Computed values

At the rev-vdW-DF2 level, an ordered monolayer of the phosphonic acid C6H7O3P (R-PO(OH)2 → RPO3H* + H*, R = phenyl, H* on a surface anion) on adsorbate-free wurtzite-structure ZnO(10-10) (2.39 molecules/nm², 2 per cell) (remark: protons moved, so the layer isn't quite the equation's product) shows an average number of bonds to the surface of 2 per molecule and a mean O_ads–Zn_surf bond length of 1.94 Å.